compound; symmetry; theory; result
Cs2HgO2; I4/mmm; r2SCAN; magnetic moment 0.00 μB per atom
RbSeO2F; P212121, #19; r2SCAN; "density 3.78 g/cm³; energy above competing phases 11 meV/atom; cohesive energy 3.61 eV/atom"